Relaxed structures from a DFT study of one Kr atom in amorphous Al3O3N

They can include metastable forms, forms that only their symmetry keeps from distorting, and reference structures, such as a clean host or a free molecule. Many lattices were held, and may come from another functional. Learned potentials proposed many of the starting structures, and made any amorphous part.

A cell of the film (48 Al, 16 N and 48 O atoms), relaxed in r2SCAN+rVV10:
112
Lattice="10.8304 -0.0225 -0.1457 -0.0193 10.6242 0.0151 -0.1452 0.0149 10.4436" pbc="T T T"
Al 8.276 7.077 -0.025
Al 6.541 0.975 0.055
O 9.361 3.236 0.1
Al 2.147 8.928 0.151
Al 9 10.302 0.261
Al 0.51 5.888 0.429
O 7.529 5.373 0.542
O 3.769 8.167 0.542
O 9.253 8.527 0.465
O 5.326 10.394 0.492
Al 1.388 1.044 0.567
O 6.574 2.706 0.69
Al 5.931 6.076 0.733
O 1.021 7.511 0.686
N 6.623 7.802 0.761
O 7.983 0.676 1.341
Al 3.843 0.483 1.416
N 4.286 5.634 1.403
Al 10.683 8.521 1.583
O 1.33 9.626 1.677
Al 9.785 3.639 1.838
O 0.013 5.115 1.946
O 2.294 1.522 2.075
Al 3.967 7.359 2.175
O 5.035 1.353 2.379
Al 6.401 2.612 2.567
Al 6.821 8.052 2.588
O 9.794 9.831 2.602
O 3.865 9.755 2.695
O 10.744 2.571 2.889
Al 8.256 0.227 3.003
N 8.279 3.596 2.997
Al 3.9 4.798 3.02
O 10.707 7.374 2.957
O 2.218 4.282 3.057
Al 2.256 9.168 3.119
Al 1.081 5.935 3.211
O 7.967 6.803 3.165
Al 1.666 2.616 3.337
N 2.487 7.322 3.267
O 5.362 7.387 3.33
O 5.271 3.716 3.421
N 6.949 9.623 3.484
Al 5.278 10.602 3.597
O 6.821 1.441 3.909
Al 7.962 5.137 3.958
Al 9.424 7.248 4.094
Al 9.337 2.649 4.345
Al 10.435 10.058 4.275
O 9.358 0.852 4.383
O 1.412 9.964 4.423
N 4.051 5.561 4.789
O 9.383 5.683 4.896
O 1.114 5.817 5.03
O 2.154 2.152 5.15
O 6.655 5.314 5.12
Al 2.66 6.703 5.067
Al 5.518 6.755 5.125
N 9.279 8.752 5.112
Al 5.218 4.212 5.169
Al 7.527 9.349 5.22
N 4.37 10.548 5.3
O 10.564 3.36 5.409
Al 6.661 1.7 5.643
O 7.979 2.876 5.745
O 6.201 8.304 5.79
Al 3.706 1.52 5.9
Al 2.37 9.814 6.041
Al 10.722 5.122 6.065
N 5.104 2.724 6.3
N 2.789 8.006 6.417
N 7.06 0.086 6.468
Al 0.943 2.57 6.515
Al 10.12 8.62 6.694
Al 5.439 9.726 6.658
O 0.659 9.79 6.702
O 5.249 6.395 7.003
O 2.961 0.612 7.294
N -0.106 6.968 7.336
Al 8.211 3.438 7.376
O 1.332 4.044 7.419
O 9.441 4.658 7.449
Al 4.099 7.538 7.716
O 0.317 1.537 7.81
Al 8.142 0.271 7.923
Al 1.545 7.599 7.859
O 9.426 9.71 7.895
Al 5.129 3.082 8.237
Al 6.349 5.843 8.238
Al 9.425 6.213 8.231
O 8.679 1.97 8.255
N 4.771 9.176 8.377
N 6.783 4.027 8.46
Al 0.273 10.45 8.455
O 7.773 6.864 8.561
O 2.858 6.759 8.705
Al 3.86 0.226 8.857
O 1.287 8.994 8.95
O 5.203 1.471 8.975
O 3.704 3.911 9.023
Al 1.906 3.753 9.054
Al 10.178 2.127 9.318
O 5.174 6.168 9.515
O 7.489 10.572 9.527
O 9.666 6.105 9.941
Al 3.475 5.603 9.983
N 10.447 0.439 10.069
O 1.002 2.637 10.063
Al 7.519 3.796 10.241
O 1.727 5.108 10.162
Al 5.2 8.799 10.243
N 2.704 0.174 10.288

A cell of the film with one added Kr (48 Al, 1 Kr, 16 N and 48 O atoms), relaxed in r2SCAN+rVV10:
113
Lattice="10.8523 -0.1464 0.0521 -0.1467 10.4098 0.0056 0.0527 0.005 10.5906" pbc="T T T"
Al 7.66 1.563 0.079
Al 4.686 2.719 0.099
N 0.348 4.267 0.172
O 4.044 1.092 0.314
Al 2.391 0.355 0.41
Kr 7.236 5.176 0.446
O 9.159 2.368 0.496
O 5.575 9.612 0.658
N 0.817 1.185 0.785
Al 2.045 4.535 0.804
N 4.782 6.63 0.885
Al 3.127 7.527 0.853
Al 0.607 7.2 1.094
Al 10.021 10.266 1.055
N 9.853 6.141 1.253
O 7.656 8.077 1.396
N 2.918 9.351 1.617
O 5.062 3.46 1.675
O 7.104 1.754 1.784
N 2.047 6.238 1.806
N -0.084 8.829 1.799
Al 6.093 7.43 1.944
Al 10.225 4.451 2.105
Al 4.825 5.199 2.118
Al 9.203 7.616 2.147
Al 4.653 9.912 2.225
Al 8.808 2.194 2.304
O 2.174 3.549 2.262
O 9.206 0.363 2.45
Al 1.146 2.155 2.411
O 8.476 3.988 2.516
O 10.442 2.683 2.756
O 6.364 5.912 2.81
Al 5.849 2.339 2.867
Al 1.455 9.451 2.866
O 5.488 8.572 3.153
O 1.507 0.789 3.398
O 5.172 0.781 3.421
Al 2.015 5.364 3.539
O 0.235 4.993 3.61
O 3.839 5.165 3.556
Al 7.433 4.808 3.67
O 8.624 8.049 3.804
Al 8.647 9.824 3.873
N 6.17 3.53 4.261
O 7.652 0.536 4.594
N 1.557 9.07 4.648
O 8.785 5.384 4.673
Al 4.474 4.101 4.817
Al 5.627 8.012 4.839
Al 10.068 4.055 4.948
Al 0.864 0.438 5.043
O 8.689 2.856 4.971
O 3.371 2.855 5.111
O 9.869 10.158 5.066
Al 5.886 0.445 5.248
O 6.719 6.719 5.179
Al 8.58 7 5.322
N 1.925 5.992 5.396
O 3.998 7.86 5.357
O 0.112 2.111 5.456
Al 9.181 1.252 5.552
Al 1.037 7.635 5.681
Al 7.135 3.095 5.802
Al 3.01 9.302 5.814
O 6.191 9.247 5.942
O 4.158 0.355 5.957
O 10.168 7.526 6.095
O 4.727 5.177 6.187
Al 3.491 6.475 6.373
O 6.356 1.675 6.485
Al 3.063 1.959 6.547
O 1.782 0.601 6.659
N 10.474 4.299 6.772
Al 1.428 4.89 6.84
Al 6.337 5.891 6.751
N 7.292 4.331 7.087
O 8.164 6.7 7.129
Al 0.053 2.623 7.212
N 2.088 8.341 7.21
O 9.101 1.431 7.279
O 1.848 3.2 7.299
Al 9.043 5.129 7.571
O 5.432 7.22 7.587
Al 6.476 8.772 7.718
Al 9.52 7.906 7.779
O 8.229 9.212 7.767
O 4.188 2.52 7.937
N 2.74 5.712 8.013
Al 1.407 9.877 8.026
Al 5.662 1.528 8.084
O 10.59 9.322 8.389
Al 9.426 0.164 8.498
Al 3.738 4.238 8.513
O 5.47 10.2 8.504
Al 2.42 7.366 8.72
O 0.029 1.738 8.787
Al 6.999 3.982 8.849
O 10.072 6.48 8.753
O 5.404 5.012 8.979
O 8.807 4.322 9.159
O 2.55 10.213 9.344
Al 5.306 6.817 9.484
O 6.71 7.945 9.458
N 6.372 2.384 9.619
O 3.927 8.042 9.594
Al 4.358 9.822 9.843
Al 10.013 5.33 10.101
N 8.7 -0.038 10.288
O 3.366 3.837 10.253
O 1.622 7.527 10.257
Al 10.854 2.377 10.393
Al 7.272 9.101 10.614

A cell of the film with one added Kr (48 Al, 1 Kr, 16 N and 48 O atoms), relaxed in r2SCAN+rVV10:
113
Lattice="10.8523 -0.1464 0.0521 -0.1467 10.4098 0.0056 0.0527 0.005 10.5906" pbc="T T T"
Al 4.712 2.801 0.035
Al 7.667 1.642 0.101
Al 7.166 9.231 0.091
O 4.021 1.164 0.231
N 0.392 4.162 0.318
Al 2.401 0.392 0.434
O 9.206 2.334 0.558
O 5.545 9.716 0.711
N 0.814 1.176 0.843
Al 2.083 4.516 0.9
N 4.809 6.706 0.923
Al 3.154 7.557 0.86
Al 10.161 -0.134 1.1
Al 0.654 7.184 1.167
N 9.907 6.106 1.252
O 7.673 8.149 1.399
O 5.083 3.489 1.632
N 2.923 9.388 1.637
O 7.108 1.729 1.803
N 2.102 6.234 1.841
N -0.087 8.818 1.843
Al 6.153 7.425 1.943
Al 10.22 4.439 2.084
Al 4.88 5.228 2.077
Al 9.202 7.559 2.137
O 8.461 3.966 2.324
Al 4.654 9.875 2.284
Al 8.798 2.177 2.369
O 2.216 3.522 2.353
O 9.21 0.35 2.503
Al 1.128 2.171 2.469
O 6.487 5.862 2.647
Al 5.824 2.336 2.83
O 10.422 2.692 2.916
Al 1.464 9.466 2.878
O 5.5 8.523 3.193
O 1.486 0.788 3.431
O 5.179 0.779 3.429
Al 7.448 4.709 3.516
O 0.254 5.016 3.568
O 3.89 5.19 3.552
Al 2.03 5.351 3.593
O 8.592 7.971 3.778
Al 8.667 9.738 3.884
N 6.173 3.517 4.223
O 8.765 5.253 4.542
O 7.658 0.4 4.638
N 1.623 9.074 4.654
O 8.627 2.736 4.802
Al 10.086 3.893 4.796
Al 4.494 4.087 4.796
Al 5.621 7.93 4.875
Al 0.878 0.415 5.078
O 9.869 10.088 5.115
Al 5.918 0.41 5.223
O 3.337 2.889 5.15
O 6.752 6.665 5.223
Al 8.601 6.828 5.229
O 3.995 7.715 5.41
Al 9.151 1.204 5.539
O 0.091 2.045 5.47
N 1.854 5.943 5.484
Al 1.088 7.622 5.64
Al 7.168 3.126 5.797
O 10.202 7.545 5.849
Al 3.068 9.189 5.818
O 4.165 0.28 5.869
O 6.085 9.21 5.957
O 4.762 5.119 6.183
O 6.282 1.719 6.433
Al 3.25 1.767 6.42
Al 3.449 6.301 6.402
N 10.32 4.186 6.587
O 1.827 0.698 6.668
Al 6.307 5.844 6.79
N 7.322 4.338 7.149
Al 1.078 5.127 7.134
O 8.405 6.751 7.125
O 9.004 1.561 7.236
Al -0.003 2.659 7.189
Al 9.419 8.325 7.239
N 2.06 8.367 7.231
O 1.659 3.406 7.608
Al 9.108 5.09 7.597
O 5.517 7.192 7.641
O 8.095 9.425 7.614
Al 6.381 8.842 7.739
O 4.083 2.45 7.918
O 10.528 9.552 7.995
Al 1.416 9.931 7.978
Al 5.678 1.62 8.086
N 2.817 5.734 8.078
Al 9.353 0.328 8.471
Al 3.117 3.958 8.463
O 10.809 5.722 8.506
O 5.389 10.292 8.473
Al 2.451 7.381 8.748
O 10.76 1.635 8.847
Al 7.027 4.116 8.978
O 8.685 4.633 9.364
O 5.745 5.173 9.397
O 2.464 10.223 9.37
O 6.631 8.163 9.475
N 6.401 2.442 9.613
Al 5.368 6.874 9.562
O 3.935 8.104 9.618
Kr 9.399 7.719 9.677
Al 4.341 9.893 9.854
Al 10.188 5.211 10.116
O 3.305 3.816 10.249
N 8.672 0.038 10.265
O 1.632 7.537 10.299
Al 0.021 2.474 10.386

A cell of the film with one added Kr (48 Al, 1 Kr, 16 N and 48 O atoms), relaxed in r2SCAN+rVV10:
113
Lattice="10.8523 -0.1464 0.0521 -0.1467 10.4098 0.0056 0.0527 0.005 10.5906" pbc="T T T"
Al 7.598 1.56 0.087
Al 4.698 2.717 0.212
N 0.303 4.3 0.192
O 4.024 1.07 0.395
Al 2.361 0.267 0.479
O 9.07 2.396 0.479
O 5.574 9.618 0.644
N 0.748 1.12 0.794
Al 2.043 4.578 0.82
N 4.845 6.644 0.871
Al 3.155 7.496 0.889
Al 9.988 10.229 1.049
Al 0.611 7.192 1.14
N 9.841 6.148 1.341
O 7.696 8.102 1.361
O 5.134 3.436 1.745
N 2.92 9.305 1.668
O 7.07 1.699 1.8
N 2.051 6.239 1.848
N -0.087 8.818 1.82
Al 6.169 7.399 1.913
Al 4.908 5.182 2.047
Al 10.218 4.427 2.119
O 2.189 3.486 2.188
Al 9.194 7.617 2.176
Al 4.667 9.894 2.226
Al 8.78 2.182 2.27
O 9.17 0.343 2.425
Al 1.13 2.122 2.4
O 8.464 3.968 2.422
O 6.508 5.84 2.616
O 10.425 2.651 2.702
Al 5.872 2.316 2.935
Al 1.44 9.432 2.895
O 5.527 8.535 3.122
O 5.168 0.749 3.442
O 1.497 0.774 3.414
O 3.904 5.222 3.505
Al 7.479 4.777 3.597
O 0.269 4.929 3.634
Al 2.051 5.368 3.56
O 8.572 8.056 3.803
Al 8.593 9.822 3.844
N 6.217 3.562 4.283
O 7.627 0.586 4.532
O 8.797 5.428 4.61
N 1.524 9.062 4.672
Al 4.53 4.165 4.785
Al 5.616 8.017 4.82
O 3.465 2.859 4.924
O 8.693 2.918 4.958
Al 10.037 4.14 4.993
O 9.814 10.125 5.038
Al 0.809 0.405 5.05
O 6.69 6.698 5.136
Al 5.882 0.464 5.237
Al 8.559 7.013 5.314
O 3.983 7.904 5.347
O 0.038 2.057 5.415
N 1.931 6 5.397
Al 9.142 1.261 5.461
Al 1.027 7.624 5.689
Al 7.159 3.13 5.841
Al 2.984 9.34 5.819
O 4.152 0.395 5.946
O 6.196 9.263 5.909
O 10.157 7.523 6.105
O 4.73 5.212 6.201
Al 3.081 2.013 6.367
Al 3.487 6.52 6.388
O 6.371 1.682 6.466
O 1.81 0.554 6.649
N 10.399 4.355 6.85
Al 1.415 4.884 6.82
Al 6.353 5.921 6.753
O 1.735 3.161 6.915
O 8.128 6.739 7.111
O 9.002 1.433 7.174
Al 10.764 2.496 7.185
N 7.297 4.339 7.166
N 2.105 8.289 7.218
O 5.425 7.257 7.576
O 4.292 2.75 7.739
Al 8.984 5.211 7.71
Al 6.464 8.816 7.695
O 8.216 9.249 7.739
Al 9.505 7.955 7.777
N 2.743 5.672 8.019
Al 1.425 9.814 8.022
Al 5.643 1.604 8.051
O 10.578 9.39 8.366
Al 9.373 0.233 8.463
O 5.422 10.259 8.484
Al 3.949 4.398 8.556
O 10.566 1.729 8.83
O 10.025 6.526 8.792
Al 2.439 7.331 8.753
Al 6.954 4.042 8.946
O 5.542 5.146 9.07
Kr 2.22 2.268 9.247
O 8.514 4.656 9.45
O 6.738 8.009 9.429
O 2.527 10.044 9.421
Al 5.374 6.888 9.541
N 6.308 2.419 9.645
O 3.946 8.018 9.602
Al 4.359 9.806 9.847
Al 9.914 5.428 10.222
N 8.674 -0.01 10.264
O 1.635 7.462 10.287
Al 10.751 2.395 10.444
O 3.609 4.115 10.388
Al 7.279 9.133 10.613

A cell of the film with one added Kr (48 Al, 1 Kr, 16 N and 48 O atoms), relaxed in r2SCAN+rVV10:
113
Lattice="10.8523 -0.1464 0.0521 -0.1467 10.4098 0.0056 0.0527 0.005 10.5906" pbc="T T T"
Al 7.637 1.486 0.138
Al 4.688 2.713 0.088
O 4.016 1.109 0.289
Al 2.367 0.359 0.434
N 0.21 4.248 0.433
O 9.174 2.217 0.572
O 5.634 9.719 0.675
N 4.751 6.621 0.816
N 0.817 1.224 0.865
Al 2 4.529 0.876
Al 3.146 7.569 0.874
Al 10.155 -0.108 1.067
Al 0.606 7.24 1.085
N 9.828 6.189 1.356
O 7.666 8.098 1.37
O 5.075 3.416 1.651
N 2.932 9.379 1.661
O 7.102 1.697 1.841
N 2.029 6.262 1.805
Al 6.115 7.373 1.823
N -0.073 8.865 1.793
Al 4.882 5.168 1.982
Al 9.198 7.674 2.133
Al 10.219 4.502 2.193
Al 4.691 9.867 2.247
O 2.168 3.565 2.348
Al 8.792 2.172 2.359
O 8.463 3.965 2.355
O 9.23 0.349 2.509
Al 1.104 2.181 2.501
O 6.494 5.802 2.475
Al 5.827 2.309 2.868
Al 1.464 9.459 2.888
O 10.391 2.715 2.998
O 5.507 8.478 3.102
O 5.166 0.745 3.447
O 1.48 0.788 3.451
Al 7.426 4.782 3.515
O 3.925 5.226 3.473
Al 2.094 5.374 3.505
O 0.317 4.995 3.716
O 8.681 7.999 3.803
Al 8.663 9.76 3.893
N 6.164 3.55 4.208
O 8.795 5.246 4.538
O 7.626 0.401 4.613
N 1.561 9.035 4.665
Al 9.99 3.784 4.795
Al 4.493 4.15 4.759
Al 5.642 7.955 4.805
O 8.559 2.697 4.892
O 6.741 6.616 4.997
Al 0.821 0.386 5.069
O 3.364 2.917 5.061
O 9.84 10.073 5.139
Al 5.867 0.408 5.239
Al 8.683 6.861 5.225
O 0.01 2.062 5.425
O 4.011 7.846 5.374
N 2.073 5.969 5.48
Al 9.074 1.143 5.582
Al 1.114 7.6 5.74
Al 7.087 3.116 5.772
Al 3.026 9.298 5.818
O 6.135 9.212 5.925
O 4.129 0.39 5.961
O 10.239 7.407 6.117
O 4.816 5.136 6.174
Al 1.251 4.599 6.296
O 6.345 1.67 6.44
Al 3.073 1.976 6.496
Al 3.667 6.479 6.51
O 1.746 0.614 6.647
N 10.301 4.179 6.645
Al 6.456 5.867 6.643
O 8.188 6.619 6.967
O 1.774 3.139 7.099
N 7.282 4.259 7.155
N 2.106 8.374 7.239
O 9.103 1.375 7.309
Al 10.812 2.389 7.251
O 5.599 7.192 7.466
Al 8.977 5.078 7.63
Al 9.465 7.874 7.744
Al 6.449 8.775 7.708
O 8.197 9.176 7.731
O 4.21 2.625 7.92
Al 1.375 9.908 8.022
Al 5.666 1.569 8.052
N 3.517 6.078 8.35
O 10.561 9.308 8.347
Al 9.374 0.093 8.517
O 5.471 10.247 8.463
Al 3.998 4.357 8.634
Kr 1.06 5.246 8.7
O 0.035 1.824 8.834
Al 2.618 7.587 8.794
Al 7.01 3.918 8.949
O 9.698 6.539 8.913
O 5.63 4.935 9.303
O 2.482 10.276 9.347
O 8.648 4.361 9.377
Al 5.177 6.778 9.379
O 6.632 7.943 9.441
N 6.375 2.305 9.648
O 4.012 8.269 9.681
Al 4.418 9.974 9.879
N 8.701 -0.087 10.284
O 3.34 3.848 10.281
Al 9.748 5.379 10.308
O 1.669 7.615 10.274
Al 10.834 2.382 10.473
Al 7.26 9.07 10.576

A cell of the film with one added Kr (48 Al, 1 Kr, 16 N and 48 O atoms), relaxed in r2SCAN+rVV10:
113
Lattice="10.8685 0.0318 0.322 0.03 10.8034 -0.1693 0.3227 -0.1764 10.2041" pbc="T T T"
O 0.275 8.63 0.08
Al 0.742 1.991 0.198
Al 3.468 8.34 0.308
Al 6.003 9.014 0.344
O 7.883 0.507 0.441
O 2.516 4.334 0.417
Al 1.674 5.863 0.361
Al 7.311 4.859 0.542
Al 9.303 10.221 0.459
Al 8.552 2.177 0.561
Al 5.593 2.922 0.86
N 10.633 5.949 0.903
O 4.437 9.655 0.983
N 10.063 2.986 1.301
N 2.448 7.239 1.439
N 7.329 3.277 1.523
O 7.75 6.158 1.679
O 1.574 9.985 1.656
Al 0.809 8.327 1.771
N 1.583 2.136 2.01
Al 2.746 3.567 1.958
N 6.698 8.834 2.022
O 4.479 3.171 2.25
O 9.384 10.259 2.208
Al 9.462 6.15 2.423
Al 6.478 7.073 2.729
Al 4.929 9.641 2.666
Al 2.011 0.545 2.89
O 5.243 5.719 2.87
Al 3.549 6.511 2.923
N 10.099 7.775 2.973
Kr 6.522 0.83 3.101
Al 10.846 2.831 3.078
O 2.541 4.985 3.095
Al 8.347 8.97 3.054
Al 8.171 3.384 3.21
O 4.521 8.066 3.345
O 3.676 0.034 3.522
O 9.284 2 3.556
O 9.256 4.821 3.636
Al 5.159 4.057 3.658
Al 9.817 0.324 3.918
O 7.588 7.534 4.022
N 0.685 0.547 4.262
O 6.744 3.468 4.324
N 0.494 3.502 4.393
N 8.996 9.804 4.696
Al 9.991 8.175 4.783
O 0.791 8.618 4.764
Al 2.034 4.499 4.865
O 3.436 6.765 4.982
N 4 4.112 5.122
Al 4.655 8.185 5.212
O 5.468 9.8 5.21
Al 4.083 0.199 5.322
Al 10.243 5.012 5.345
Al 1.457 10.207 5.34
Al 1.878 7.454 5.45
O 5.836 6.722 5.536
O 3.078 9.344 5.521
O 5.07 1.671 5.635
Al 0.925 2.104 5.564
N 0.977 5.864 5.613
O 2.613 1.228 5.732
O 9.311 6.778 5.723
Al 7.532 7.244 5.84
Al 6.654 2.395 5.877
O 8.282 1.634 5.962
Al 4.558 5.6 5.963
Al 8.254 10.566 6.218
Al 3.646 2.657 6.279
O 1.944 3.473 6.577
O 7.393 8.915 6.577
O 9.391 4.317 6.84
Al 5.793 9.808 7.124
O 1.33 10.216 7.12
O 10.608 1.689 7.194
O 2.047 7.7 7.176
O 4.767 8.24 7.234
Al 9.002 2.599 7.315
O 6.778 3.446 7.261
O 6.818 0.441 7.409
Al 1.093 6.267 7.424
Al 2.979 9.23 7.498
O 4.205 10.665 7.539
O 4.854 5.46 7.706
O 9.309 10.066 7.677
N 7.526 6.82 7.886
Al 8.886 5.613 7.976
N 3.94 2.854 8.119
Al 5.687 6.948 8.202
Al 8.209 8.631 8.247
Al 10.739 0.246 8.268
Al 2.358 3.748 8.402
Al 5.48 3.843 8.373
O 10.362 6.596 8.414
O 2.003 5.503 8.709
Al 4.093 1.186 8.982
O 8.547 2.039 8.951
O 6.755 9.52 8.979
O 0.874 3.114 9.089
Al 7.146 0.704 9.173
O 2.899 8.999 9.274
O 8.954 4.683 9.543
O 2.554 0.851 9.812
N 5.647 1.431 9.901
O 5.325 7.409 9.888
O 9.035 8.463 9.891
O 6.064 4.303 10.006
Al 1.676 10.063 10.026
N 10.953 0.269 10.102
Al 10.358 7.259 10.062
Al 10.55 4.159 10.29

A cell of the film with one added Kr (48 Al, 1 Kr, 16 N and 48 O atoms), relaxed in r2SCAN+rVV10:
113
Lattice="10.8685 0.0318 0.322 0.03 10.8034 -0.1693 0.3227 -0.1764 10.2041" pbc="T T T"
Al 1.332 10.194 -0.018
Al 0.703 2 0.272
O 0.399 8.57 0.315
Al 6.148 8.929 0.343
Al 3.585 8.425 0.449
O 7.894 0.491 0.546
Al 9.346 10.223 0.497
Al 8.482 2.183 0.574
O 2.758 4.491 0.625
Al 1.71 6.01 0.629
Al 7.275 4.781 0.698
O 4.694 9.739 1.028
N 10.685 5.919 1.071
N 10.001 2.915 1.195
Al 5.709 2.035 1.403
N 7.176 3.151 1.547
N 2.548 7.317 1.578
O 1.488 10.119 1.749
O 7.697 6.136 1.761
N 7.021 8.776 1.961
N 1.372 2.342 2.133
Al 2.762 3.554 2.119
Al 0.949 8.4 2.173
O 9.553 10.241 2.214
O 4.308 2.698 2.483
Al 9.435 6.124 2.518
Al 5.656 9.817 2.648
O 5.918 0.807 2.698
Al 6.478 7.134 2.817
Al 1.677 0.716 2.945
O 5.293 5.709 3.001
Al 8.55 8.928 3.022
Al 10.563 3.142 3.073
Al 3.612 6.549 3.06
O 4.654 8.159 3.062
Al 7.982 3.218 3.213
O 2.543 4.957 3.213
N 10.094 7.723 3.209
O 9.188 4.543 3.288
O 3.269 0.247 3.524
O 9.184 1.976 3.512
Al 4.583 1.371 3.715
Al 9.696 0.364 3.925
O 1.897 8.628 3.872
Al 3.602 9.278 4.062
O 7.539 7.465 4.2
N 0.529 0.527 4.423
O 6.687 3.22 4.441
Al 5.55 4.608 4.407
O 5.271 10.078 4.438
N 0.283 3.594 4.485
N 8.829 9.873 4.603
Al 2.071 4.307 4.901
O 3.471 6.927 4.925
Al 9.578 8.116 5.091
Al 1.169 9.934 5.309
N 3.997 4.296 5.361
Al 1.751 7.384 5.358
O 4.839 1.667 5.523
Al 0.556 2.068 5.501
O 6.111 5.831 5.603
O 0.228 8.424 5.58
O 9.277 6.376 5.718
O 3.083 9.822 5.686
Al 10.377 4.982 5.768
Al 6.683 2.049 5.939
O 2.193 2.554 5.872
N 1.201 5.665 5.932
O 8.38 1.544 6.022
Al 7.534 6.835 5.972
Al 4.801 -0.071 6.238
Al 4.377 5.897 6.165
Al 8.165 10.433 6.181
Al 3.777 2.874 6.456
O 8.151 8.524 6.521
O 6.488 0.284 6.845
Kr 5.265 8.375 6.995
O 9.396 4.265 7.12
O 2.215 7.818 7.115
O 1.152 10.352 7.093
O 6.759 3.122 7.313
O 10.538 1.846 7.353
Al 8.864 2.594 7.401
Al 1.318 6.39 7.627
Al 2.69 9.507 7.558
O 3.954 0.036 7.817
O 4.549 5.773 7.872
O 8.985 10.421 7.857
N 7.538 6.658 8.083
Al 8.987 5.577 8.229
Al 10.609 0.362 8.325
N 3.981 2.905 8.285
Al 8.242 8.488 8.301
O 10.509 6.537 8.565
Al 5.8 3.128 8.782
Al 5.92 6.129 8.863
O 8.402 2.017 9.01
O 2.135 5.705 9.009
O 6.914 9.485 9.026
Al 7.323 0.457 9.145
Al 4.02 1.173 9.147
Al 2.769 4.017 9.087
O 1.158 3.269 9.256
O 2.953 9.076 9.345
O 8.994 4.64 9.748
N 5.767 1.499 9.793
O 6.232 4.591 9.752
O 9.218 8.464 9.854
N 10.995 0.237 10.109
O 2.582 0.886 10.087
O 5.424 7.351 10.075
Al 10.498 7.25 10.217
Al 10.632 4.173 10.364

A cell of the film with one added Kr (48 Al, 1 Kr, 16 N and 48 O atoms), relaxed in r2SCAN+rVV10:
113
Lattice="10.8685 0.0318 0.322 0.03 10.8034 -0.1693 0.3227 -0.1764 10.2041" pbc="T T T"
O 0.045 8.827 0.146
Al 1.002 2.268 0.189
Al 3.419 8.489 0.243
Al 5.984 8.969 0.347
O 7.878 0.356 0.37
Al 9.04 1.948 0.416
Al 9.343 10.054 0.439
Al 7.55 4.47 0.549
Al 1.619 6.123 0.626
O 2.726 4.721 0.657
O 4.454 9.827 0.831
N 10.612 6.039 0.911
N 10.272 3.125 1.143
Al 6.539 1.339 1.159
N 7.606 2.855 1.413
N 2.328 7.607 1.454
Kr 4.76 3.085 1.596
O 1.398 10.209 1.668
O 7.733 5.767 1.774
Al 0.655 8.53 1.833
N 6.946 8.53 1.763
N 1.578 2.383 2.032
O 9.342 10.289 2.187
Al 2.585 3.922 2.292
Al 9.454 6.081 2.401
O 6.09 0.524 2.596
Al 6.524 6.958 2.618
Al 4.816 10.203 2.564
Al 1.858 0.765 2.889
Al 3.413 6.912 2.88
Al 10.759 3.081 3.031
O 2.05 5.516 3.021
O 5.034 5.961 2.98
N 9.97 7.759 2.961
Al 8.253 8.968 2.964
Al 8.049 3.276 3.191
O 4.428 8.556 3.174
O 3.481 0.413 3.516
O 9.323 2.047 3.486
O 9.394 4.653 3.546
O 3.552 3.754 3.771
Al 9.684 0.364 3.904
O 7.431 7.443 4.063
N 0.583 0.544 4.29
O 6.652 3.515 4.326
N 0.578 3.537 4.438
Al 5.029 4.675 4.425
O 3.147 7.196 4.642
N 8.876 9.766 4.62
Al 2.134 4.639 4.741
Al 9.706 8.073 4.759
O 0.503 8.528 4.839
Al 4.183 8.654 4.939
O 5.216 10.102 5.182
Al 3.862 0.584 5.288
Al 0.81 2.038 5.425
Al 10.256 4.94 5.385
Al 1.604 7.316 5.377
Al 1.077 10.1 5.36
O 2.818 9.778 5.508
O 5.896 5.892 5.606
O 4.948 1.959 5.724
O 9.177 6.645 5.732
O 8.246 1.519 5.808
Al 6.643 2.338 5.768
N 0.922 5.725 5.784
Al 7.325 6.966 5.834
O 2.514 1.761 5.951
N 3.583 4.703 5.979
Al 8.066 10.454 6.077
O 7.251 8.71 6.497
Al 3.723 2.965 6.571
Al 4.464 6.181 6.657
O 4.619 8.053 6.658
O 9.322 4.261 6.77
O 1.993 7.766 7.042
Al 5.626 9.654 6.96
O 10.563 1.808 7.105
O 1.017 10.264 7.142
O 6.671 0.303 7.212
Al 8.866 2.578 7.203
O 6.989 3.133 7.33
Al 1.202 6.267 7.532
Al 2.685 9.384 7.458
O 9.025 10.149 7.667
O 4.135 10.522 7.669
Al 8.947 5.535 7.962
N 7.479 6.626 7.998
Al 8.031 8.452 8.182
Al 10.45 0.435 8.267
O 4.541 5.577 8.308
N 4.101 2.863 8.384
O 10.419 6.509 8.428
O 8.773 1.758 8.817
Al 5.936 3.025 8.758
Al 7.38 0.392 8.872
O 6.678 9.408 8.912
Al 3.128 4.349 9.023
O 2.088 5.888 8.986
Al 4.174 1.066 9.053
O 1.395 3.446 9.097
Al 6.021 6.095 9.051
O 2.682 9.054 9.243
O 9.125 4.512 9.468
N 5.978 1.351 9.669
O 9.049 8.423 9.686
O 6.436 4.488 9.755
O 2.6 0.876 9.894
Al 10.354 7.278 10.021
N 10.819 0.442 10.112
O 5.28 7.366 10.086
Al 1.562 10.213 10.055
Al 10.789 4.273 10.151
